Computed values

compound & space group & case & functional & remark & result & experiment \\
\hline
beta-tridymite SiO2 & P63/mmc & +2.4% shear strain between [1-100] and [0001] & LMBJ & - & effective mass of electrons 0.59 m0 & SiO2 (amorphous): electron mass 0.5 m_e (film, tunnelling effective mass, thermally grown thin oxide, Fowler-Nordheim tunnelling) \\
BiInS3 & R3m & - & PET-OMat-S+D3(BJ) (machine-learned potential) & without LO-TO splitting & top zone-centre optical mode 284 cm^-1 & - \\
Nb$_{4}$Pd$_{4}$Si$_{3}$Ge & Pm, No. 6 & - & OFR2 & - & mean density of states in a window of roughly ±0.4 eV centred on E$_{F}$ 0.569 states/eV per atom & - \\
LaVO3 & Imma & - & HSE12 & doubtful & theoretical E$_{g}$ (direct) 3.674 eV & - \\
TaTiW2 & Pm-3m & - & optB86b-vdW & - & mean density of states in a window of roughly ±0.4 eV centred on E$_{F}$ 1.177 states/eV per atom & - \\
Kr & Fm-3m & - & MACE-MPA-0+D3(BJ) (machine-learned potential) & - & average volume per atom 49.0 Å^3/atom & - \\
CHCl$_{3}$ (chloroform) & P6$_{3}$, No. 173 & at 3 GPa & HSE06+BSE & - & binding energy E$_{bind}$ of the lowest momentum-direct exciton 2.338 eV; photon energy of the first optically allowed exciton resonance 4.857 eV; refractive index at 589 nm including excitonic effects 1.827 & - \\
chromium platinum phosphide (CrPt$_{5}$P) & P4/mmm, No. 123 & spin-restricted & GGA-PBEsol & - & lattice parameter a 3.870 Å; c 6.843 Å; density 17.15 g cm⁻³; average distance from each atom to its closest neighbor 2.521 Å & - \\
rubidium erbium sulfide (RbErS$_{2}$) & R$\bar{3}$m, No. 166 & at 6 GPa & SOGGA & - & maximum site-projected spin moment 2.733 Bohr magnetons & - \\
YLuO3 & Pnma & - & mBEEF & - & theoretical electronic band gap 5.32 eV & - \\
HgZn$_{5}$S$_{5}$Se & P3m1, No. 156 & - & Stillinger-Weber (force field) & without LO-TO splitting & top zone-centre optical mode 459 cm^-1 & - \\
Co3Ni3Ge2Si2 & Cm & - & PET-OMat-S (machine-learned potential) & - & min. optical phonon freq. at Γ (imag. as negative) 79.40 cm^-1 & - \\
Ni$_{8}$CuRhAl$_{10}$ intermetallic & I4/mmm, No. 139 & under biaxial strain of +1.5% in the (001) plane & r²SCAN & - & mean density of states in a window of roughly ±0.4 eV centred on E$_{F}$ 0.409 states/eV per atom; strain energy per atom 3.269 meV atom⁻¹; mean in-plane stress σ$_{∥}$ (positive = tensile) 2.614 GPa & - \\
GeClI & Pnma, No. 62 & cell parameters taken from SnClI & r2SCAN+rVV10 & - & effective mass of electrons 0.48 m0 & - \\
Tl$_{2}$MnGeTe$_{4}$ & I$\bar{4}$2m, No. 121 & - & GGA-PBEsol & - & net magnetization 0.00 μB/atom & - \\
Cd$_{7}$Cu intermetallic & Cmmm, No. 65 & - & HISS & - & theoretical electronic band gap 0.00 eV & - \\